First-principles data

Calculations on Ba2AlTaO6 [Fm-3m] with LDA (remark: doubtful) yield a reciprocal of the direction-averaged inverse hole effective mass of 1.201 mₑ.
With r2SCAN, we obtain for InGa2Al2Sb5 [R3m] an atomic volume of 30.3 Å^3/atom.
Calculations on CaMgGe [P63/mmc] with LDA yield an atomic volume of 22.3 Å^3/atom.
With r²SCAN+SOC, we obtain for ScYAlN3 [P-3m1] a theoretical bandgap energy of 0.65 eV.
Calculations on ScRuRhGa [F-43m] with HSE06 yield a density of states N(E) averaged over approximately EF ± 0.2 eV of 0.433 states/eV per atom, a ⟨vF⟩ of 6.493 10⁵ m/s, a VRH shear modulus G of 84.97 GPa, a Hill Young's modulus EH of 221.0 GPa, a C11 of 305.8 GPa and a C12 of 124.2 GPa.
With LDA, we obtain for Ti4RuCu3 [P4mm] a theoretical bandgap energy of 0.00 eV.
Calculations on Sc2RuPt [P4/mmm] with RPA@PBEsol (remark: doubtful: it includes the strain energy of another functional's geometry) yield a formation enthalpy of -0.98 eV atom⁻¹.
With r2SCAN, we obtain for B2 RhAl [Pm-3m] (-2% uniaxial strain along [110]) a minimum optical phonon frequency ω_min at the Γ point (imaginary modes negative) of 277.1 cm-1.